compound	space group	system	method	remark	result
beta-Ga2O3	C2/m	C on O's site next to interstitial H, on the O site with 3 Ga neighbours at a mean 1.91 Å, net spin 0 μB at charge +3 and 1 μB at charge +2, in a metastable form at charge +3	DD-r2SCAN	it has rearranged away from the named sites; one charge is never the lowest (negative U); such barriers missed their lab check, and real ones can be far lower	E_b (Marcus), electron capture, q = +3 0.28 eV
non-crystalline In–Ga–Zn oxide with [In]:[Ga]:[Zn] = 1:1:4	-	Zn atom (bonded to 4 O at 1.90 to 2.09 Å), defect-free, melt-quenched sample 6	LAK on r2SCAN geometries	such values missed their lab check; a learned potential made the glass	zinc-67 quadrupolar coupling C_Q 41.5 MHz
W	Pm-3n	S migration by the interstitial mechanism	r2SCAN meta-GGA	not checked against measurements	E_m (3D diffusion, without ZPE) 0.87 eV; zero-point-corrected energy barrier to three-dimensional migration 0.84 eV
a shorted capacitor of polar (Pca21) Hf0.5Zr0.5O2 (001) between Ni(001) electrodes	-	10 cation planes thick, ordered alloy, fcc Ni strained to fit the film, abrupt single-domain model, polarization counted from cubic fluorite	PBEsol on r2SCAN+rVV10 geometries	the same calculation in r2SCAN+rVV10 missed its lab check; includes any change in the interface's bonding	change in electron barrier height on polarisation reversal (pointing away from the electrode minus towards it) -0.46 eV
bare tetragonal SrTiO3(001), TiO2-ended	-	ordered monolayer of the thiol C18H38S (R-SH → RS* + H*, R = octadecyl, H* on a surface anion), 4.95 molecules per nm², 3 per cell	r2SCAN+rVV10 on rev-vdW-DF2 geometries	not checked against measurements; protons moved, so the layer isn't quite the equation's product	monolayer formation energy per molecule from the uncoated substrate and the vapor (negative values favorable) -2.70 eV
pristine (111) facet of Au	-	ordered monolayer of the sulfonic acid C10H5F17O3S (R-SO3H → RSO3* + ½ H2, R = 1H,1H,2H,2H-perfluorodecyl), 2.75 molecules/nm², 1 per cell	BEEF-vdW on rev-vdW-DF2 geometries	not checked against measurements; without the herringbone reconstruction	monolayer formation energy per molecule from the uncoated substrate and the vapor (negative values favorable) -0.69 eV; WF of the uncoated surface 5.37 eV
H2O adsorbed on Si-terminated tetragonal WSi2(112) precovered with 14.5 O per nm²	-	1.24 nm² cell	RPBE//rev-vdW-DF2	the same calculation in rev-vdW-DF2 missed its lab check on clean surfaces; the surface itself rearranges; the layer rearranges into a higher form than its reference, and a lower one may exist; the layer has a lower arrangement that the search missed; may include a further rebuilding of the surface	adsorption energy (negative values indicate binding) -0.57 eV; adsorption energy difference from the bare surface (positive if weaker) -0.44 eV
additional titanium atom in the amorphous HfO₂ matrix	-	+2 charge state, Fermi level at the middle of the gap, averaged over supercells using the most stable site in each	r2SCAN+rVV10 on r2SCAN geometries	not checked against measurements; a learned potential made the glass; an electronic state is unsure; the glass settled further in some cells	heat of solution relative to bulk Ti -2.15 eV; solution energy relative to a free Ti atom -7.03 eV
reaction Ru(Cp)* → Ru(cyclo[CCHCHCHCH])* + H* on Ru(0001)	-	-	harmonic transition-state theory on optB88-vdW//rev-vdW-DF2	the same calculation in rev-vdW-DF2 missed its lab check on barriers; an adsorbate's ring lies on the surface, and has nearly left its metal	300 °C reverse rate constant per site at unit coverages, log10(k/s⁻¹) 3.8
an extra O atom in amorphous Ti60Ni40	-	in one cell, at the highest saddle of the easiest endless path, with nearby atoms Ti 1.88, Ti 1.94, Ti 1.97, Ni 2.17 Å away	r2SCAN meta-GGA	a learned potential made the glass	imaginary local-mode frequency of O with the host fixed, lowest of three 194 cm⁻¹; median of the three oxygen vibration frequencies in the frozen-host approximation 480 cm⁻¹; ν_max of the three O modes (host fixed) 542 cm⁻¹
tetragonal HfSiO₄ (hafnium silicate)	I4₁/amd	pair made of an aluminum-for-silicon substitution and hydrogen at an interstitial site (Al_Si–Hᵢ), lowest formation energy configuration for each q	DD-r2SCAN	not checked against measurements	relaxation volume in charge state 0 5.5 Å³; strain derivative of the formation energy in charge state 0 under tensile biaxial strain in the (001) plane -70 meV/%; lowest slope of formation energy vs. tensile strain among defect orientations, uniaxial stress along [100], charge 0 -64 meV/%; maximum ∂E_form/∂ε over orientations, uniaxial tension along [100] with lateral relaxation, charge state 0 -2 meV/%
a-Al₂O₃ (7.2 OH/nm²)	-	surface O atom (bonded to H and Al, and to Hf of the adsorbate; donating an H bond to N; 0.5 Å below the adsorbate-free surface's top heavy atom) beside intact adsorbed Hf(NEt2)4, coverage = 0.45/nm2	PBEsol ΔSCF on r2SCAN+rVV10 geometries	its lab check passed, but had no case like this; one small patch, and a learned potential made the glass; the surface is metastable, as it has a lower form; at best metastable, as a reacted form is lower	O 1s BE (vs. E_vac of the adsorbate-free surface, one-point calibration to experiment) 535.86 eV; O 1s binding energy shift relative to the substrate peak -0.18 eV